HSE06 gives interstitial O near the a-HfO2/a-Al2O3 interface (1.8 Å into the amorphous HfO2 from interface 1, bonded to 2 Al + 1 O at charge +2, bonded to 4 Al at charge -2) (remark: one site in one model; a metastable level; not converged with the cell's size; its depth differs with its charge; this method missed its lab check) an E(-1/-2) − E_V, with E_V of amorphous HfO2 of 1.26 eV, a CTL (-1/-2) depth below the a-HfO2 CBM of 4.29 eV, an E(-1/-2) − E_V, with E_V of amorphous Al2O3 of 1.40 eV and a CTL (-1/-2) depth below the a-Al2O3 CBM of 4.03 eV.

r2SCAN gives silicon substituting for hafnium near the interface of amorphous HfO2 on amorphous SiO2 (0.3 Å into the amorphous HfO2 from interface 2, at a site bonded to 7 O) (remark: one site in one model; the glass itself may hold the carrier; involves a charge at which the stack's own anions bond to each other; not converged with the cell's size; the same calculation in HSE06 missed its lab check) an E(+2/0) − E_V, with E_V of amorphous HfO2 of 0.20 eV.